{"compound": "InGaZnO4 (amorphous, low density, 5.24 g/cm³)", "system": "O atom (bonded to 2 In, 1 Ga and 1 Zn; 2.84 Å from the defect) at an O vacancy (charge 0; the missing O was bonded to 2 Ga and 1 Zn; nearest metals Zn at 1.5 Å, Ga at 1.5 Å, Ga at 2.6 Å, In at 3.3 Å and In at 3.8 Å)", "method": "HSE06 on r²SCAN geometries", "remark": "such values missed their lab check; a learned potential made the glass; includes a lasting rearrangement of the glass", "¹⁷O quadrupole coupling C_Q (eQV_zz/h) [MHz]": -1.99}
{"compound": "reaction SiCl3* → SiCl2* + Cl* on Si-terminated ZrSi2(021) (axes c < a < b)", "method": "RPBE//rev-vdW-DF2", "remark": "the barrier may be too low, as DFT didn't follow the whole path", "activation energy (E_a) relative to the adsorbed reactant state [eV]": 0.50}